Computed values

With DFT-r2SCAN, we obtain for β-hafnium molybdate (C2/c) a D_calc of 5.83 g/cc, an energy relative to the most stable decomposition products of -6 meV/atom and a cohesive energy of 6.22 eV/atom.
With r2SCAN+rVV10, we obtain for NaBa4AgAs2Te2 (Pmmn) a D_calc of 5.27 g/cc, an energy relative to the most stable decomposition products of 34 meV/atom and a cohesive energy of 3.85 eV/atom.
Calculations on RbCu2PaS4 (rubidium copper protactinium sulfide) (Ama2) with DFT-r2SCAN yield a D_calc of 4.39 g/cc, an energy relative to the most stable decomposition products of 286 meV/atom and a cohesive energy of 4.37 eV/atom.
Calculations on the Pr-Ni-Cd compound PrNi4Cd (F-43m) with DFT-r2SCAN yield a D_calc of 9.09 g/cc, an energy relative to the most stable decomposition products of 12 meV/atom and a D(E_F) of 0.46 per eV per atom.
Calculations on the Mg-In compound MgIn9 (P4/mmm) with r2SCAN+rVV10 yield a D_calc of 7.01 g/cc, an energy relative to the most stable decomposition products of 8 meV/atom, a cohesive energy of 2.59 eV/atom and a D(E_F) of 0.41 per eV per atom.
Calculations on RbScTe2 (rubidium scandium telluride) (P63/mmc) with r2SCAN+rVV10 yield a D_calc of 4.74 g/cc, an energy relative to the most stable decomposition products of -54 meV/atom and a cohesive energy of 3.97 eV/atom.
Calculations on Sr5Ge3 (P4/ncc) with DFT-r2SCAN yield a D_calc of 4.14 g/cc, an energy relative to the most stable decomposition products of 7 meV/atom, a cohesive energy of 3.24 eV/atom and a D(E_F) of 0.25 per eV per atom.
With r2SCAN+rVV10, we obtain for CsAsSeS5 (Pmn21) a D_calc of 3.16 g/cc, an energy relative to the most stable decomposition products of 41 meV/atom and a cohesive energy of 3.12 eV/atom.
Calculations on Ta8Se17 (C2/m) (no spin) with r2SCAN+rVV10 yield a D_calc of 7.76 g/cc, a cohesive energy of 5.35 eV/atom and a D(E_F) of 0.572 per eV per atom.
With r2SCAN+rVV10, we obtain for Mg4Rh2AgAuSb4 (I-4) a D_calc of 7.21 g/cc, an energy relative to the most stable decomposition products of 25 meV/atom, a cohesive energy of 3.57 eV/atom and a D(E_F) of 0.43 per eV per atom.
Calculations on Ca2I4SeSn (Cmcm) with DFT-r2SCAN yield a D_calc of 3.94 g/cc and a cohesive energy of 3.23 eV/atom.
Calculations on Ru5Si (ruthenium silicide) (P-62m) with DFT-r2SCAN yield a D_calc of 11.08 g/cc, an energy relative to the most stable decomposition products of 192 meV/atom, a cohesive energy of 6.05 eV/atom and a D(E_F) of 0.95 per eV per atom.
Calculations on Ho2ErB6 (P6/mmm) with r2SCAN+rVV10 yield a D_calc of 8.83 g/cc and a D(E_F) of 0.277 per eV per atom.
With DFT-r2SCAN, we obtain for B2 RuV (Pm-3m) (spin-restricted) a D_calc of 9.48 g/cc, a cohesive energy of 5.76 eV/atom and a D(E_F) of 1.482 per eV per atom.
Calculations on Sc2ZrTaOs3Ir (Pmm2) with DFT-r2SCAN yield a D_calc of 14.09 g/cc, a cohesive energy of 7.35 eV/atom and a D(E_F) of 0.134 per eV per atom.
Calculations on SSbTa8 (P4mm) with DFT-r2SCAN yield a D_calc of 14.49 g/cc, an energy relative to the most stable decomposition products of 73 meV/atom, a cohesive energy of 7.16 eV/atom and a D(E_F) of 0.78 per eV per atom.
Calculations on the Ni-Cu-Ga-Al compound Ni4Cu4GaAl7 (P4/mmm) with DFT-r2SCAN yield a D_calc of 6.29 g/cc, an energy relative to the most stable decomposition products of 44 meV/atom, a cohesive energy of 4.31 eV/atom and a D(E_F) of 0.24 per eV per atom.
With DFT-r2SCAN, we obtain for Ba8BiZn4W3O24 (Pm-3m) a D_calc of 7.61 g/cc, an energy relative to the most stable decomposition products of 18 meV/atom, a cohesive energy of 5.40 eV/atom and a D(E_F) of 0.35 per eV per atom.
Calculations on NiIrAlGe2 (nickel iridium aluminum germanide) (P4mm) with DFT-r2SCAN yield a D_calc of 9.57 g/cc, an energy relative to the most stable decomposition products of 214 meV/atom, a cohesive energy of 4.93 eV/atom and a D(E_F) of 0.27 per eV per atom.
Calculations on Cs2SnF4 (Cmcm) with DFT-r2SCAN yield a D_calc of 4.20 g/cc, an energy relative to the most stable decomposition products of 12 meV/atom and a cohesive energy of 3.91 eV/atom.
With DFT-r2SCAN, we obtain for KN4O2Zr5 (R-3m) a D_calc of 6.32 g/cc, an energy relative to the most stable decomposition products of 41 meV/atom, a cohesive energy of 6.71 eV/atom and a D(E_F) of 0.29 per eV per atom.
With DFT-r2SCAN, we obtain for Li2BaSrGa2N4 (P21) a D_calc of 5.12 g/cc, an energy relative to the most stable decomposition products of 43 meV/atom and a cohesive energy of 3.86 eV/atom.
Calculations on CHfN4Sc3Zr (I4mm) with DFT-r2SCAN yield a D_calc of 6.67 g/cc, an energy relative to the most stable decomposition products of 26 meV/atom, a cohesive energy of 7.02 eV/atom and a D(E_F) of 0.12 per eV per atom.
Calculations on Mn5O12Si3 (I41/acd) with r2SCAN+U yield a D_calc of 4.41 g/cc and an energy relative to the most stable decomposition products of 46 meV/atom.